Computed values

We ran Boltzmann equation in r2SCAN on Ag2PdO3 (space group P63cm) and found that its ratio of coherence conductivity κ_c to total lattice thermal conductivity κ_L at 300 K (BTE with the r2SCAN functional) is 6.63 %, its max/min LTC anisotropy at 300 K (DFT-r2SCAN + BTE) is 1.12, its 300 K lattice thermal conductivity (LTC) in the lowest-κ direction from r2SCAN Boltzmann transport calculations is 3.00 W/(m K), its average phonon broadening relative to mode frequency at 300 K from the BTE with the r2SCAN functional is 1.82 % and its Tr(κ_L)/3 at 300 K from DFT (r2SCAN) and the Boltzmann transport equation is 3.13 W/(m K).